[PBE] Al2Ga4Se3S3, sheet: enthalpy of mixing from the two-dimensional end members Ga2SeS and Al2SeS of the same structure type = 1.449 meV per atom